Calculated properties

compound & space group & case & functional & remark & result \\
\hline
elemental silicon-I & - & complex of a substitutional Au atom and a Na interstitial defect (Au$_{\mathrm{Si}}$–Na$_{\mathrm{i}}$), charge -1, spin 1/2, about C1 symmetry & DD-PBE0 on HSE06 geometries & - & total spin-up minus spin-down population of the Au atoms 0.18 electrons; total spin-up minus spin-down population of the Na atoms 0.01 electrons; total spin-up minus spin-down population of the Si atoms 0.81 electrons \\
α-cristobalite SiO2(101) with 4.9 single silanols per nm² & - & band of the O-H stretch of hydrogen-bonded OH bonded to Hf and Si (one mode per cell) at the reacting site before the step O-HfCl3* + H → O-HfCl2* + HCl (earlier: HfCl4 binds at O-H and loses Cl as HCl), 1.6 nm² cell & DFT-PBEsol & such values missed their lab check in r2SCAN+rVV10 & vibrational frequency in the harmonic approximation 3267 1/cm \\
H$_{2}$PO$_{4}$⁻-mediated cleavage of the Si-O bond of Si(OH)F$_{2}$-OH in water & - & 3 further explicit waters, etchant at 1 mol/L, associative path & ωB97M-V/SMD//B3LYP-D4 & this method missed its lab check & effective activation Gibbs energy at 25 °C (maximum rise above the lowest preceding minimum, reactants included) 37.0 kJ/mol; common logarithm of the transition-state theory (TST) rate per bond per second in 1 molar etchant at 25 °C 6.3; log10 of the bimolecular Eyring rate constant per bond (L mol⁻¹ s⁻¹, 25 °C, dilute limit) 8.1 \\
second intermediate in the aqueous cleavage of the Si-N bond of SiF2-NH in the ring SiF2NH(SiH2NH)2 (a cluster model of silicon nitride) by water (helped by H3PO4) & - & 3 further explicit waters, etchant at 1 mol/L, associative path; at this point: adduct & ωB97M-V/SMD//B3LYP-D4 & - & WBI(Si–N_leaving) 0.77; IAO charge on the central Si atom 1.91 e; intrinsic atomic orbital (IAO) charge of the departing nitrogen -1.18 e; Wiberg bond order of the new Si–O bond 0.46 \\
gas-phase dissociation SbH2(NEt2)⁺ → SbH(NEt2)⁺ + H & - & - & ωB97M-V//ωB97X-D3(BJ) & not checked against measurements; the ion is at best metastable & E$_{diss}$ at 0 K 1.85 eV \\
interstitial F at the Σ5 (310)[001] symmetric tilt grain boundary in rock-salt TiN & - & one solute atom per 0.57 nm² & RPBE & not checked against measurements & ground-state-site segregation energy from an interstitial site in bulk TiN (negative if energetically favourable) -5.04 eV \\
decomposition of surface-bound O$_{3}$ to surface-bound O$_{2}$ and O on Ir(111) with 7.8 coadsorbed CO per nm² & - & 1.03 nm² cell & harmonic transition-state theory on r2SCAN+rVV10//rev-vdW-DF2 & the same calculation in rev-vdW-DF2 missed its lab check on clean surfaces' barriers; the layer rearranges into a higher form than its reference, and a lower one may exist; an adsorbed state may be short-lived; it may split as it lands; no saddle, as the path falls straight to the products & base-10 logarithm of the forward reaction rate constant in s⁻¹ at 200 °C 13.0; base-10 logarithm of the forward reaction rate constant in s⁻¹ at 300 °C 13.1; base-10 logarithm of the forward reaction rate constant in s⁻¹ at 400 °C 13.1 \\
hexagonal vanadium disilicide & #180 & C40 structure, in shear on (0001) along [01-10], other stresses relaxed & DFT-PBEsol & not checked against measurements & γ$_{eng}$ at τ$_{peak}$ 21 % \\
the gas-phase protolysis ZrF3I + HI → ZrF2I2 + HF & - & - & transition-state theory with Eckart tunneling on r2SCAN-D4//ωB97X-D3(BJ) & the same calculation in ωB97M-V missed its lab check on rates & log10(k$_{∞}$/cm³ molecule⁻¹ s⁻¹) at 100 °C -16.8; log10(k$_{∞}$/cm³ molecule⁻¹ s⁻¹) at 200 °C -16.0; log10(k$_{∞}$/cm³ molecule⁻¹ s⁻¹) at 300 °C -15.5; log10(k$_{∞}$/cm³ molecule⁻¹ s⁻¹) at 400 °C -15.1 \\
amorphous In-Ga-Zn oxide (In:Ga:Zn = 4:1:1) & - & O atom (neighbours Zn at 1.93 Å (which has 4 O), In at 2.11 Å (6 O), In at 2.15 Å (5 O), In at 2.53 Å (4 O); 3.1 Å from the defect) at an O vacancy (charge 0; the missing O was bonded to 4 In; nearest metals In at 1.8 Å, In at 2.1 Å, In at 2.2 Å, In at 2.8 Å and In at 3.5 Å), 1 eV broadening, energy scale calibrated to ZnO's measured peak & LAK with a full core hole on r2SCAN geometries & such values missed their lab check; a learned potential made the glass; includes a lasting rearrangement of the glass & O K-edge absorption onset at a cross section of 0.25 Mb 531.08 eV; E$_{centroid}$ (O K-edge XAS, 528–548 eV) 538.09 eV; 1st peak energy in O K-XANES (of 4 peaks) 532.8 eV; O K-edge photoabsorption peak location (no. 2 of 4) 535.5 eV; O K-edge XAS peak energy E$_{peak}$ (3rd of 4) 538.8 eV; oxygen K-edge absorption peak energy (4th of 4 peaks) 544.8 eV \\
HfZrO4 & P21 & interstitial K, an ordered alloy & DD-RSH-CAM & a lower state may be missing; the carriers may be the host's own; this method missed its lab check on levels & E$_{ZPL}$ (hole capture, initial charge 0) 5.42 eV; Franck–Condon shift for hole capture at charge 0 1.27 eV; mean energy of the phonons coupled to hole capture by a centre of charge 0 60 meV; HR factor S, lower limit (h⁺ capture, charge state 0) 21.3; classical NMP hole-capture barrier (initial charge state 0) 3.37 eV; luminescence peak if a centre of charge 0 captures a hole radiatively 4.14 eV \\
the reaction Ni(CH2CHCH2)2* + H* → Ni(CH2CHCH2)* + CH3CHCH2* on Ni-terminated δ-Ni2Si(100) (axes b < a < c) precovered with 7.6 H per nm² & - & 1.05 nm² cell & rev-vdW-DF2 & this method missed its lab check on clean surfaces' barriers; the layer rearranges into a higher form than its reference, and a lower one may exist & reaction barrier referenced to the separately adsorbed reactants 0.61 eV \\